C40 TaSi2 in P6222 / WC / electronic density of states near the Fermi level (within about 0.2 eV): 0.368 states/eV per atom / total-energy difference E − E_P6422: 0.00 meV/atom
Sc$_{4}$InN$_{5}$ in C2/m, (001) in-plane biaxial strain of -1.6% / DFT (PBE) / mean biaxial stress (tension positive): -6.947 GPa
MgS in P6$_{3}$mc, (0001) in-plane biaxial strain of +2% / DFT (PBEsol) / hole effective mass (harmonic mean over directions): 0.643 m₀ / strain energy E$_{s}$: 5.418 meV/atom / mean biaxial stress (tension positive): 1.899 GPa
Li$_{2}$CdSiSe$_{4}$ in I$\bar{4}$, (001) in-plane biaxial strain of -1.2% / DFT-LDA / electron effective mass: 0.24 m₀
MnNiF$_{4}$ in Cmmm, (001) in-plane biaxial strain of +2% / DFT (PBEsol) / highest spin magnetic moment among all atomic sites: 4.432 μ_B / strain energy E$_{s}$: 3.470 meV/atom / mean biaxial stress (tension positive): 2.774 GPa
Ti$_{2}$NiSi$_{6}$ in Immm / SevenNet-l3i5 (machine-learned potential) (remark: doubtful: it relaxed to a cell whose proportions differ from the given one's by over 8%) / heat of formation: -0.33 eV atom⁻¹
Sb$_{2}$Te$_{3}$, 2D sheet, uniaxial ε = +1.6% along the shortest lattice translation / DFT-LDA / valence band maximum below the vacuum level: 5.13 eV
CoAl in P6$_{3}$/mmc, FM / DFT (r2SCAN) (remark: doubtful) / volume per atom: 12.0 Å3/atom